{"formula": "Ni-Cu compound Ni₃Cu", "sg": "#12", "case": "(010) surface, 3.7-Å-thick slab", "xc": "HISS", "remark": "doubtful: the run may have ended in a false, metastable or unconverged electronic or spin state", "magnetic moment per atom [μB per atom]": 0.7}
{"formula": "RbInBiH (rubidium indium bismuth hydride)", "sg": "#160", "case": "neutral bismuth on the indium site, 32-atom supercell, referenced to the pure elements", "xc": "r2SCAN+D3(BJ)", "remark": "doubtful", "energy of formation [eV]": 1.4}
{"formula": "ordered La₃In₀.₇₅Ga₀.₂₅", "sg": "#123", "xc": "r2SCAN+SOC", "average DOS within approximately ±0.4 eV of the Fermi level [states/eV per atom]": 1.172}
{"formula": "Ni₅SnAs₂ (nickel tin arsenide)", "case": "film with its surfaces parallel to the (001) planes, ≈11-Å-thick layer with the outermost As substituted by P, indices in the ordered crystal's lattice basis", "xc": "PBEsol", "theoretical E_gap [eV]": 0.0}
{"formula": "(11-20)-oriented ZnAl₄As₄Se surface", "sg": "#160", "case": "8.0-Å-thick slab", "xc": "MACE-MPA-0+D3(BJ) (machine-learned potential)", "surface energy [J/m2]": 0.8}
{"formula": "VSnS4", "sg": "P2/c", "case": "sheet, 1 layer", "xc": "HISS", "magnetic moment per atom [μB per atom]": 0.2}
{"formula": "GeGa₂O₄", "sg": "#40", "case": "fluorine atom occupying an oxygen lattice site (site 1 of 3), 1-in-24 replacement", "xc": "mBEEF", "remark": "doubtful: it includes the strain energy of another functional's geometry", "substitution energy [eV]": 1.5}
{"formula": "Pd3Ag2Al", "sg": "C2/m", "case": "neutral Ag vacancy (site 3 of 3), 36-atom cell, from the pure elements", "xc": "r2SCAN+D3(BJ)+SOC", "remark": "doubtful: it includes the strain energy of another functional's geometry", "energy of formation [eV]": 1.6}
{"formula": "Co-Zn compound Co₃Zn", "sg": "#166", "case": "(10-10) surface, 4.3-Å-thick slab", "xc": "HSE06", "remark": "doubtful: it includes the strain energy of another functional's geometry", "surface energy [J/m2]": 1.7}
{"formula": "Fe5Al3", "sg": "Im-3m", "xc": "PBEsol", "average DOS within approximately ±0.4 eV of the Fermi level [states/eV per atom]": 1.024, "spin polarization near EF [%]": -28.31, "maximum local spin moment [μB]": 2.151}
{"formula": "HfZrBr₄Cl₂", "sg": "#5", "xc": "MACE-MPA-0 (machine-learned potential)", "remark": "doubtful: it includes the strain energy of another functional's geometry", "ΔEf [eV atom⁻¹]": -1.6}
{"formula": "Sr-Au-Ga-Sn compound SrAuGa₂Sn", "sg": "#44", "case": "(010) surface, 9.3-Å-thick slab", "xc": "r2SCAN", "remark": "doubtful", "average DOS within approximately ±0.2 eV of the Fermi level [states/eV per atom]": 0.426}
{"formula": "LiNbIrAl", "sg": "F-43m", "xc": "r2SCAN+SOC", "average volume per atom [Å^3/atom]": 14}
{"formula": "ramsdellite TiO₂", "sg": "#62", "case": "rhodium atom occupying a titanium lattice site, 1-in-8 replacement", "xc": "r2SCAN", "net magnetic moment of the simulation cell (spin only) [μB]": 1, "maximum local spin moment [μB]": 0.556}
{"formula": "BaPt4In6", "sg": "I-42m", "xc": "PET-MAD-S 1.6 (machine-learned potential)", "VRH shear modulus G [GPa]": 44.40, "VRH Young's modulus [GPa]": 114.9, "elastic modulus C11 [GPa]": 162.6, "elastic modulus C12 [GPa]": 43.62, "elastic modulus C13 [GPa]": 63.12, "elastic modulus C33 [GPa]": 176.9}
{"formula": "Sc2GaAl2N5", "sg": "Imm2", "case": "neutral Ga vacancy, 50-atom cell, from the pure elements", "xc": "SCAN+rVV10", "remark": "doubtful: it includes the strain energy of another functional's geometry", "energy of formation [eV]": 7.0}
{"formula": "Ba₂La₄As₃N₂", "sg": "#139", "case": "neutral vacancy on the arsenic sublattice (8-fold site), 33-atom supercell", "xc": "PBEsol", "average DOS within approximately ±0.4 eV of the Fermi level [states/eV per atom]": 0.347}
{"formula": "(001)-oriented KGeTe₃ surface", "sg": "#2", "case": "13.0-Å-thick slab", "xc": "PBEsol", "theoretical smallest valence-to-conduction band gap at the same k-point [eV]": 0.648}
{"formula": "Zr₃W₃C₅ (zirconium tungsten carbide)", "sg": "#8", "case": "hafnium atom occupying a zirconium lattice site (site 1 of 2), dopant: Hf, 16.7%", "xc": "rev-vdW-DF2", "average DOS within approximately ±0.4 eV of the Fermi level [states/eV per atom]": 0.375}
{"formula": "Mg3ZnAl", "sg": "C2/m", "xc": "PBEsol", "ΔEf [eV atom⁻¹]": 0.0}
{"formula": "Ir-Ni-Cu-Ga compound Ir₄NiCuGa₂", "sg": "#123", "case": "neutral nickel on the gallium site (site 2 of 2), 32-atom supercell, referenced to the pure elements", "xc": "PBEsol", "energy of formation [eV]": 1.5}
{"formula": "Bi₂Se₃ (bismuth selenide)", "sg": "#167", "xc": "MS-PBEl", "remark": "doubtful: it includes the strain energy of another functional's geometry", "ΔEf [eV atom⁻¹]": -0.3, "measured": "Bi2Se3 (R-3m): formation enthalpy -145.5 kJ/mol (298.15 K)"}
{"formula": "YPtAg2", "sg": "I4/mmm", "case": "(100) surface, 8.0 Å film", "xc": "N12", "remark": "doubtful: it includes the strain energy of another functional's geometry", "surface energy [J/m2]": 1.5}
{"formula": "CaC₆ (calcium carbide)", "sg": "#194", "case": "lanthanum atom occupying a calcium lattice site, 1-in-8 replacement", "xc": "r2SCAN", "average DOS within approximately ±0.4 eV of the Fermi level [states/eV per atom]": 0.197}